amorphous ternary oxide containing gallium and zinc in a mole ratio of 1 to 1, Ga atom (bonded to 4 O; 3.20 Å from the defect) at interstitial H (charge -1; as a hydroxyl; nearest metals Zn at 2.4 Å, Ga at 2.5 Å, Ga at 2.6 Å, Zn at 2.7 Å and Ga at 3.0 Å)
functional: LAK on r2SCAN geometries
remark: such values missed their lab check; a learned potential made the glass; metals trap two of the electrons; includes a lasting rearrangement of the glass; the sign means little, as η is near 1
gallium-71 quadrupolar coupling C_Q: -25.7 MHz

amorphous InGaZnO4 (cooled at 3 K/ps), Ga atom (with a share of the trapped electrons; neighbours O at 1.86, 1.91 and 1.95 Å; nearest metal Ga at 2.35 Å; 1.95 Å from the defect) at an O vacancy holding one H (charge -1; as H on metal; the missing O was bonded to 3 Ga; nearest metals Ga at 1.7 Å, Ga at 2.0 Å, Ga at 2.2 Å, Ga at 3.0 Å and Zn at 3.3 Å)
functional: r²SCAN
remark: such values missed their lab check; a learned potential made the glass; metals trap two of the electrons, and in HSE06 such forms are almost never as stable as charge +1
gallium-71 quadrupolar coupling C_Q: -34.8 MHz
η_Q: 0.36

non-crystalline In–Ga–Zn oxide with [In]:[Ga]:[Zn] = 1:2:1, Ga atom (bonded to 4 O at 1.79 to 1.88 Å), non-defective cell, melt-quench realization 5
functional: r²SCAN
remark: such values missed their lab check; a learned potential made the glass
gallium-71 quadrupolar coupling C_Q: -20.9 MHz
η_Q: 0.44

amorphous ternary oxide containing gallium and zinc in a mole ratio of 2 to 1, Ga atom (bonded to 4 O; 3.51 Å from the defect) at interstitial H (charge -1; as a hydroxyl; nearest metals Ga at 2.4 Å, Zn at 2.7 Å, Ga at 2.8 Å, Ga at 3.0 Å and Ga at 3.0 Å)
functional: LAK on r2SCAN geometries
remark: such values missed their lab check; a learned potential made the glass; metals trap two of the electrons
gallium-71 quadrupolar coupling C_Q: 15.9 MHz

amorphous ternary oxide containing gallium and zinc in a mole ratio of 5 to 1, Ga atom (bonded to 4 O; 2.73 Å from the defect) at an O vacancy (charge +2; the missing O was bonded to 3 Ga; nearest metals Ga at 2.6 Å, Ga at 2.7 Å, Ga at 2.8 Å, Ga at 3.0 Å and Ga at 3.4 Å)
functional: HSE06 on r2SCAN geometries
remark: such values missed their lab check; a learned potential made the glass
gallium-71 quadrupolar coupling C_Q: -20.2 MHz

non-crystalline In–Ga–Zn oxide with [In]:[Ga]:[Zn] = 2:3:1, Ga atom (bonded to 4 O; 2.73 Å from the defect) at interstitial H (charge -1; as H on metal; nearest metals Ga at 1.6 Å, Ga at 2.3 Å, Ga at 2.5 Å, Ga at 2.7 Å and Ga at 3.0 Å)
functional: r²SCAN
remark: such values missed their lab check; a learned potential made the glass; usually not the lowest form at this charge; the sign means little, as η is near 1
gallium-71 quadrupolar coupling C_Q: 20.6 MHz
η_Q: 0.92

amorphous ternary oxide containing indium and gallium in a mole ratio of 2 to 1, Ga atom (neighbours O at 1.82, 1.86 and 1.88 Å; H at 1.61 Å; nearest metal Ga at 3.14 Å; 1.61 Å from the defect) at an O vacancy holding one H (charge +1; as H on metal; the missing O was bonded to 2 In and 1 Ga; nearest metals Ga at 1.9 Å, In at 2.3 Å, In at 2.6 Å, In at 3.2 Å and In at 3.4 Å)
functional: LAK on r2SCAN geometries
remark: such values missed their lab check; a learned potential made the glass
gallium-71 quadrupolar coupling C_Q: -15.0 MHz
η_Q: 0.82

amorphous ternary oxide containing indium and gallium in a mole ratio of 1 to 2, Ga atom (bonded to 4 O; 3.05 Å from the defect) at an O vacancy holding two H (charge 0; as two H on metals; the missing O was bonded to 2 Ga; nearest metals Ga at 1.7 Å, Ga at 1.9 Å, Ga at 2.6 Å, In at 3.4 Å and In at 3.5 Å)
functional: LAK on r2SCAN geometries
remark: such values missed their lab check; a learned potential made the glass; includes a lasting rearrangement of the glass
gallium-71 quadrupolar coupling C_Q: 11.3 MHz

non-crystalline In–Ga–Zn oxide with [In]:[Ga]:[Zn] = 1:4:1, Ga atom (bonded to 5 O and 1 H; to 5 O without the defect; 1.65 Å from the defect) at interstitial H (charge -1; as H on metal; nearest metals Ga at 1.6 Å, Ga at 1.6 Å, Ga at 2.5 Å, Ga at 3.1 Å and Ga at 3.3 Å)
functional: r²SCAN
remark: such values missed their lab check; a learned potential made the glass; usually not the lowest form at this charge; includes a lasting rearrangement of the glass
gallium-71 quadrupolar coupling C_Q: 11.8 MHz
η_Q: 0.71

non-crystalline In–Ga–Zn oxide with [In]:[Ga]:[Zn] = 1:3:6, Ga atom (bonded to 5 O; to 4 O without the defect; 3.28 Å from the defect) at an O vacancy (charge 0; the missing O was bonded to 1 Ga and 3 Zn; nearest metals Zn at 1.7 Å, Zn at 1.7 Å, Zn at 1.9 Å, Ga at 2.1 Å and Ga at 3.3 Å)
functional: LAK on r2SCAN geometries
remark: such values missed their lab check; a learned potential made the glass
gallium-71 quadrupolar coupling C_Q: -27.3 MHz

amorphous ternary oxide containing indium and gallium in a mole ratio of 1 to 5, Ga atom (with a share of the trapped electrons; neighbours O at 1.90, 1.90 and 1.94 Å; nearest metal Ga at 2.66 Å; 1.47 Å from the defect) at an O vacancy (charge 0; the missing O was bonded to 1 In and 2 Ga; nearest metals Ga at 1.5 Å, Ga at 1.7 Å, In at 2.2 Å, Ga at 3.5 Å and Ga at 3.6 Å)
functional: LAK on r2SCAN geometries
remark: such values missed their lab check; a learned potential made the glass
gallium-71 quadrupolar coupling C_Q: -21.0 MHz
η_Q: 0.56

non-crystalline In–Ga–Zn oxide with [In]:[Ga]:[Zn] = 1:1:2, Ga atom (bonded to 4 O at 1.80 to 1.88 Å), non-defective cell, melt-quench realization 8
functional: r²SCAN
remark: such values missed their lab check; a learned potential made the glass
gallium-71 quadrupolar coupling C_Q: -11.9 MHz
η_Q: 0.89

amorphous ternary oxide containing gallium and zinc in a mole ratio of 1 to 2, Ga atom (bonded to 4 O; to 5 O without the defect; 3.56 Å from the defect) at an O vacancy (charge +2; the missing O was bonded to 1 Ga and 2 Zn; nearest metals Zn at 1.8 Å, Ga at 1.9 Å, Zn at 2.2 Å, Ga at 3.1 Å and Zn at 3.4 Å)
functional: LAK on r2SCAN geometries
remark: such values missed their lab check; a learned potential made the glass; includes a lasting rearrangement of the glass
gallium-71 quadrupolar coupling C_Q: -12.9 MHz

non-crystalline In–Ga–Zn oxide with [In]:[Ga]:[Zn] = 1:3:2, Ga atom (bonded to 4 O; 3.85 Å from the defect) at an O vacancy (charge 0; the missing O was bonded to 2 In and 2 Zn; nearest metals Zn at 1.4 Å, In at 1.8 Å, Zn at 2.3 Å, In at 3.1 Å and Zn at 3.2 Å)
functional: LAK on r2SCAN geometries
remark: such values missed their lab check; a learned potential made the glass
gallium-71 quadrupolar coupling C_Q: 10.5 MHz

non-crystalline In–Ga–Zn oxide with [In]:[Ga]:[Zn] = 3:2:1, Ga atom (bonded to 4 O; to 5 O without the defect; 3.50 Å from the defect) at an O vacancy holding two H (charge 0; as two H on metals; the missing O was bonded to 2 In and 2 Ga; nearest metals Ga at 1.6 Å, Ga at 1.9 Å, In at 2.9 Å, In at 3.4 Å and In at 3.5 Å)
functional: HSE06 on r2SCAN geometries
remark: such values missed their lab check; a learned potential made the glass; includes a lasting rearrangement of the glass
gallium-71 quadrupolar coupling C_Q: 25.1 MHz

non-crystalline In–Ga–Zn oxide with [In]:[Ga]:[Zn] = 4:1:1, Ga atom (bonded to 4 O; 2.61 Å from the defect) at an O vacancy (charge +2; the missing O was bonded to 2 In and 1 Ga; nearest metals In at 2.3 Å, Ga at 2.6 Å, In at 2.8 Å, Zn at 3.0 Å and In at 3.8 Å)
functional: r²SCAN
remark: such values missed their lab check; a learned potential made the glass
gallium-71 quadrupolar coupling C_Q: 27.0 MHz
η_Q: 0.69

non-crystalline In–Ga–Zn oxide with [In]:[Ga]:[Zn] = 2:1:1, Ga atom (bonded to 5 O at 1.88 to 2.10 Å) (the lower in coupling of 2 such), non-defective cell, melt-quench realization 8
functional: HSE06 on r2SCAN geometries
remark: such values missed their lab check; a learned potential made the glass
gallium-71 quadrupolar coupling C_Q: -19.4 MHz

non-crystalline In–Ga–Zn oxide with [In]:[Ga]:[Zn] = 10:1:1, Ga atom (neighbours O at 1.85, 1.86, 2.06 and 2.11 Å; H at 1.62 Å; nearest metal In at 3.07 Å; 1.62 Å from the defect) at an O vacancy holding two H (charge 0; as two H on metals; the missing O was bonded to 3 In and 1 Ga; nearest metals Ga at 1.8 Å, In at 2.3 Å, In at 2.4 Å, In at 2.5 Å and In at 3.6 Å)
functional: LAK on r2SCAN geometries
remark: such values missed their lab check; a learned potential made the glass; includes a lasting rearrangement of the glass
gallium-71 quadrupolar coupling C_Q: 18.1 MHz
η_Q: 0.31

non-crystalline In–Ga–Zn oxide with [In]:[Ga]:[Zn] = 2:1:2, Ga atom (bonded to 5 O; 3.66 Å from the defect) at interstitial H (charge -1; as H on metal; nearest metals In at 1.8 Å, In at 2.2 Å, Ga at 2.7 Å, Zn at 2.8 Å and Ga at 2.9 Å)
functional: r²SCAN
remark: such values missed their lab check; a learned potential made the glass; usually not the lowest form at this charge
gallium-71 quadrupolar coupling C_Q: 9.9 MHz
η_Q: 0.70

amorphous ternary oxide containing indium and gallium in a mole ratio of 1 to 1, Ga atom (neighbours O at 1.82, 1.87, 1.93 and 2.33 Å; H at 1.55 Å; nearest metal Ga at 3.01 Å; 1.55 Å from the defect) at interstitial H (charge -1; as H on metal; nearest metals Ga at 1.5 Å, Ga at 1.7 Å, Ga at 2.9 Å, In at 3.0 Å and In at 3.3 Å)
functional: HSE06 on r2SCAN geometries
remark: such values missed their lab check; a learned potential made the glass; usually not the lowest form at this charge; the sign means little, as η is near 1
gallium-71 quadrupolar coupling C_Q: -19.3 MHz
η_Q: 0.92

amorphous Ga2O3, Ga atom (bonded to 4 O and 1 H; to 5 O without the defect; 1.89 Å from the defect) at an O vacancy holding one H (charge -1; as H on metal; the missing O was bonded to 3 Ga; nearest metals Ga at 1.9 Å, Ga at 2.0 Å, Ga at 2.2 Å, Ga at 3.0 Å and Ga at 3.2 Å)
functional: LAK on r2SCAN geometries
remark: such values missed their lab check; a learned potential made the glass; metals trap two of the electrons
gallium-71 quadrupolar coupling C_Q: -18.8 MHz

non-crystalline In–Ga–Zn oxide with [In]:[Ga]:[Zn] = 2:1:3, Ga atom (bonded to 3 O; to 4 O without the defect; 1.34 Å from the defect) at an O vacancy with one H 3.6 Å away (charge -1; as H on metal; the missing O was bonded to 1 In, 2 Ga and 1 Zn; the metals nearest to the vacant site are Ga at 1.3 Å, In at 1.7 Å, Zn at 2.7 Å, Ga at 3.1 Å and Zn at 3.3 Å)
functional: r²SCAN
remark: such values missed their lab check; a learned potential made the glass; metals trap two of the electrons, and in HSE06 such forms are almost never as stable as charge +1
gallium-71 quadrupolar coupling C_Q: 17.4 MHz
η_Q: 0.85

amorphous In-Ga-Zn oxide (In:Ga:Zn = 5:1:6), Ga atom (bonded to 5 O; to 4 O without the defect; 3.44 Å from the defect) at an O vacancy holding one H (charge +1; as H on metal; the missing O was bonded to 4 Zn; nearest metals Zn at 1.9 Å, Zn at 1.9 Å, Zn at 1.9 Å, Zn at 2.2 Å and Ga at 3.4 Å)
functional: HSE06 on r2SCAN geometries
remark: such values missed their lab check; a learned potential made the glass
gallium-71 quadrupolar coupling C_Q: -13.8 MHz